Calculations on an ordered monolayer of the thiol C12H26S (R-SH → RS* + H*, R = dodecyl, H* on a surface anion) on bare monoclinic HfO2(001) with rev-vdW-DF2 (remark: not checked against measurements; a small difference, which magnifies errors; at one density or more, includes a rearrangement of the surface) yield a grafting energy per additional molecule between grafting densities of 2.53 and 3.79 nm⁻² (negative = favourable) of -2.5 eV. Calculations on an inhibitor layer of butylphosphonic acid (bound by BuPO3H2 → PC4H10O3* + ½ H2) on bare ruthenium(0001) (in-plane cell area 1.57 nm²) with RPBE//r²SCAN+rVV10 (remark: r2SCAN+rVV10 missed its lab check on layers' densities and losses) yield a differential adsorption reaction energy per molecule, 3.8 → 4.4 molecules/nm² (negative = exothermic) of -0.29 eV, a differential adsorption reaction energy per molecule, 4.4 → 5.1 molecules/nm² (negative = exothermic) of 2.26 eV, a differential adsorption reaction energy per molecule, 5.1 → 5.7 molecules/nm² (negative = exothermic) of 2.33 eV and a differential adsorption reaction energy per molecule, 5.7 → 6.3 molecules/nm² (negative = exothermic) of 7.75 eV. With r²SCAN+rVV10 on rev-vdW-DF2 geometries, we obtain for an ordered monolayer of the carboxylic acid C3H6O2 (R-COOH → RCOO* + H*, R = ethyl, H* on a surface anion) on adsorbate-free α-Al2O3(0001) (remark: not checked against measurements; a small difference, which magnifies errors; at one density or more, a surface atom has sunk, which raises the work function, and another form may be as low) a grafting energy per additional molecule between grafting densities of 2.56 and 3.41 nm⁻² (negative = favourable) of -2.7 eV and a grafting energy per additional molecule between grafting densities of 3.41 and 5.11 nm⁻² (negative = favourable) of -2.3 eV. Calculations on an ordered monolayer of C6H6O (R-OH → RO* + ½ H2, R = phenyl) on (111) face of bare copper with r²SCAN+rVV10 on rev-vdW-DF2 geometries (remark: not checked against measurements; a small difference, which magnifies errors) yield a grafting energy per additional molecule between grafting densities of 3.64 and 4.55 nm⁻² (negative = favourable) of -0.9 eV and a grafting energy per additional molecule between grafting densities of 4.55 and 5.21 nm⁻² (negative = favourable) of 0.4 eV. With rev-vdW-DF2, we obtain for an ordered monolayer of the carboxylic acid C9H18O2 (R-COOH → RCOO* + ½ H2, R = octyl) on (0001) face of bare cobalt (remark: not checked against measurements; a small difference, which magnifies errors) a grafting energy per additional molecule between grafting densities of 3.81 and 4.76 nm⁻² (negative = favourable) of -1.7 eV and a grafting energy per additional molecule between grafting densities of 4.76 and 5.44 nm⁻² (negative = favourable) of -1.2 eV. With rev-vdW-DF2, we obtain for an ordered monolayer of the thiol C11H24S (R-SH → RS* + ½ H2, R = undecyl) on (110) face of bare tungsten (remark: not checked against measurements; a small difference, which magnifies errors) a grafting energy per additional molecule between grafting densities of 3.54 and 4.04 nm⁻² (negative = favourable) of -2.3 eV and a grafting energy per additional molecule between grafting densities of 4.04 and 4.72 nm⁻² (negative = favourable) of -3.2 eV. With optB88-vdW on rev-vdW-DF2 geometries, we obtain for an ordered monolayer of the carboxylic acid C13H10O2 (R-COOH → RCOO* + ½ H2, R = biphenyl-4-yl) on (110) face of bare molybdenum (remark: not checked against measurements; a small difference, which magnifies errors; at one density or more, a carboxylate has bent over, and binds through its carbon too) a grafting energy per additional molecule between grafting densities of 3.58 and 4.09 nm⁻² (negative = favourable) of -3.3 eV and a grafting energy per additional molecule between grafting densities of 4.09 and 4.77 nm⁻² (negative = favourable) of -3.1 eV. Calculations on an inhibitor layer of (tert-butyl)(dimethylamino)dimethylsilane (bound by SiMe2(tBu)(NMe2) + H* → SiC6H15* + C2H7N) on methylated a-SiO2 representing SiOCH, with surface densities of 2.8 nm⁻² for Si-CH3 and 1.4 nm⁻² for OH (in-plane cell area 1.45 nm²) with r²SCAN+rVV10 (remark: this method missed its lab check on layers' densities and losses; one more molecule would fit; one patch of a glass that a learned potential made; the slab may have a lower form) yield a differential adsorption reaction energy per molecule, 0 → 0.7 molecules/nm² (negative = exothermic) of -1.10 eV and a differential adsorption reaction energy per molecule, 0.7 → 1.4 molecules/nm² (negative = exothermic) of -0.34 eV.